First-principles data

PET-OMat-S (machine-learned potential) predicts that Co2GaAl (space group P4/mmm) (uniaxial strain ∥ [110]: +2%) (remark: without LO-TO splitting) has a highest phonon wavenumber at q = 0 (without LO–TO splitting) of 347 1/cm.
DFT (PBEsol) gives body-centered cubic Ti (remark: doubtful: the cell is unstable against strain in DFT) a C11 of 102.0 GPa, a C12 of 121.6 GPa and a C44 of 40.45 GPa.
vdW-DF-C09 predicts that CdZn5O6 (space group P3m1) has an atomic volume of 12.5 Å^3/atom.
DFT (r2SCAN) gives Ti3MoN2 (space group Imm2) (under biaxial strain of -3% in the (001) plane) a theoretical band-gap energy of 0.00 eV.
DFT (PBE) predicts that TiS (space group P-6m2) (uniaxial strain ∥ [0001]: +2%) (remark: doubtful) has a D(E) averaged from about 0.2 eV below to about 0.2 eV above EF of 0.190 states/eV per atom.
GW (G0W0 from PBE) predicts that InScN2 (space group P3m1) (under biaxial strain of -1% in the (0001) plane) has a theoretical minimum direct energy gap of 2.181 eV.
rigid-ion Morse (force field) predicts that Mg2SnSiO6 (space group R3) has a C44 of 51.60 GPa, a Poisson's ratio νH in the Hill approximation of 0.302, a longitudinal wave velocity of the polycrystalline aggregate of 7.477 km s⁻¹, a polycrystalline transverse sound velocity of 3.980 km s⁻¹ and a Debye temperature ΘD from the average sound velocity of 608.2 K.
MEAM (force field) gives cubic Pt3Al (under biaxial strain of -1.6% in the (001) plane) an elastic strain energy of 6.903 meV atom⁻¹ and an average of the two in-plane principal stresses (tension taken as positive) of -4.972 GPa.